Calculated properties

According to r2SCAN+rVV10, AgS2O6F2 (silver(II) fluorosulfate) (space group P21/c) (remark: the magnetic order is undecided) has a maximum magnetic moment on an individual atom of 0.51 μB, a magnetic polarization J of 0.07 T and a magnetic energy difference ΔE = E_other − E_FM (lowest-energy other order) of 1 meV per magnetic atom.